First-principles data

According to OFR2, an In₆Ti₅(0 0 1) slab (space group Immm) (13.2 Å film) (remark: doubtful: it includes the strain energy of another functional's geometry) has a surface energy of 1.4 J m-2.

At the r2SCAN level, Ge substituting for C (next to 1 Ti and 3 W) in WTiSiC3 (space group P3m1) (1 in 12) shows a DOS within ~0.4 eV of EF of 0.313 states/eV per atom.

At the r2SCAN level, a Hg₂CdSeTe₂(1 0 0) slab (space group Cmc2₁) (6.7 Å film) shows a VBM depth below vacuum of 5.7 eV.

According to r2SCAN, a NiCo₂TiSi₂(0 1 0) slab (space group P2₁/m) (5.4 Å film) has an E_vac − EF of 4.7 eV.

At the HISS level, the (110) surface of MoCo2Al (space group P4/mmm) (3.8 Å film) shows an E_vac − EF of 4.2 eV.

At the r2SCAN+D3(BJ) level, the neutral hydrogen interstitial in PdCaSeO₆ (space group P312) (27-atom cell) shows a net spin magnetization integrated over the cell of 1 μ_B and a max. atomic spin moment ms of 0.588 μ_B.

According to LDA, boron at the nitrogen position in InTi₂N MAX phase (1 in 8) (remark: doubtful: it includes the strain energy of another functional's geometry) has a substitutional energy of 3.1 eV.

At the rVV10 level, a sheet of Sb2S3 (space group P21/c) (1 layer) (remark: doubtful: it relaxed to a cell whose proportions differ from the given one's by over 8%) shows a VBM depth below vacuum of 5.5 eV.

At the PBEsol level, CuMg₃O₄ (space group Pm3̄m) shows an atomic volume of 9 Å^3/atom.

At the DD-RSH-CAM level, α-lead(II) oxide shows a computed largest Eg near the Fermi energy of 2.167 eV and a computed ε(lowest unoccupied) − ε(highest occupied) of 2.167 eV. When it is measured, the band gap is 1.9 eV (litharge (α, tetragonal)).

According to r2SCAN, MgCaF₄ (space group C2/c) has an atomic volume of 12 Å^3/atom.

According to SevenNet-0 (machine-learned potential), ScInSe2 (space group R-3m) has a second-order elastic constant C44 of 16.68 GPa, a Poisson's ratio (Voigt–Reuss–Hill average) of 0.298, a polycrystalline longitudinal sound velocity of 3.510 km s⁻¹, a S-wave velocity of the polycrystalline material of 1.881 km s⁻¹ and a Debye characteristic temperature from elastic data of 210.7 K.